ωB97M-V/SMD//B3LYP-D4 predicts that the Zn-O bond-breaking reaction between HBr and Zn(OH)(H₂O)₂-OZn(OH)(H₂O)₂ in water (model cluster for oxides of In, Ga, Zn or Sn, including IGZO and ITO) (pathway with the new ligand coordinating to the metal first, 3 additional explicit waters, preformed etchant complex at 1 mol/L) (remark: this method missed its lab check; includes the metal's uptake of water; the metal may hold too few waters; forms with a further bridge, which can be much lower, were left out) has a ΔEel(separated reactants → reactant complex) of -139.2 kJ/mol, an electronic energy of the first transition state relative to the separated reactants (Zn-Br forms and Zn-O breaks) of -124.5 kJ/mol, an electronic energy of the pre-cleavage intermediate bearing a new non-water ligand on the metal, referenced to the free reactants of -163.0 kJ/mol, an electronic energy of the second transition state relative to the separated reactants (Zn-O forms and Zn-O breaks) of -120.8 kJ/mol and a relative electronic energy of the product complex (separated reactants set to zero) of -145.3 kJ/mol.

ωB97M-V//ωB97X-D3(BJ) predicts that the gas-phase dissociative ionization e⁻ + c-C4H2F6 → C4H2F5⁺ (SMILES F[C]1CC(F)(F)C1(F)F) + F + 2 e⁻ (parent molecule: 1,1,2,2,3,3-hexafluorocyclobutane) has a thermochemical threshold at 0 K of 13.90 eV.

transition-state theory on optB88-vdW//r2SCAN+rVV10 predicts that the reaction O-H* + HfCl4 → O-HfCl3* + HCl at a full inhibitor layer of trimethoxy(phenyl)silane (bound by SiPh(OMe)3 + H* → SiC8H11O2* + CH4O; 2.1 per nm²) on a-SiO₂ with a surface OH coverage of 4.1 per nm² (1.45 nm² supercell, gas pressure 10 Pa) (remark: not checked against measurements; one patch of a glass that a learned potential made; the slab has a lower form; with estimated vibrations) has a kB T² d ln k/dT for the reaction from the adsorbed state at 250 °C of 0.64 eV, a log10 of the first-order rate constant for reaction of the adsorbed species, in s⁻¹, at 250 °C of 7.0, a log10(k_rev/s⁻¹) at 250 °C of 10.0, an Arrhenius activation energy for desorption of the gaseous product at 250 °C of 0.27 eV, a decadic logarithm of the rate constant for release of the gaseous product from the surface in s⁻¹ at 250 °C of 13.0 and a log10 γ (γ = reaction probability per collision) at 250 °C of 0.0.

r2SCAN ΔSCF on r2SCAN+rVV10 geometries predicts that an O atom (in ClMoO2; bonded to Mo; one of 2 alike) of the adsorbed product of the step O-H* + MoO2Cl2 → O-MoO2Cl* + HCl on OH/H-terminated Si(100)-(2×1) (one of each per dimer, all OH on the same side of the dimer row) (coverage = 0.85/nm2) (remark: not checked against measurements; the product may have lower forms) has an O 1s XPS shift due to initial-state effects, relative to Mo-bound O in MoO₂Cl₂ vapor of -1.04 eV.